- Li2 O3 Zr1(100) surface [No. 65], 10.5 Å thick film: DFT-LDA (remark: doubtful: it includes the strain energy of another functional's geometry) surface energy 1.2 J/m²